Computed values

Q: What does r2SCAN on HSE06 geometries give for B on N's site in BN (F-43m) (charge +3, spin 1/2, about C1 symmetry) (remark: this charge is never the stable one)?
A: The sum of B atomic spin populations is 0.73 electrons and the sum of N atomic spin populations is 0.27 electrons.